First-principles data

Q: What does PBEsol give for the (101) facet of La2Rh2Pd [P4/mbm] (3.4 Å thin film)?
A: The surface energy is 1.1 J/m2.